Q: What does r²SCAN give for an O atom (bonded to 1 In, 1 Ga and 2 Zn at 1.87 to 2.22 Å) in amorphous indium gallium zinc oxide with an atomic ratio of In:Ga:Zn = 2:2:1 (defect-free, melt-quenched sample 7) (remark: such values missed their lab check; a learned potential made the glass)?
A: The quadrupole coupling C_Q of ¹⁷O is 4.71 MHz and the field-gradient asymmetry η is 0.66.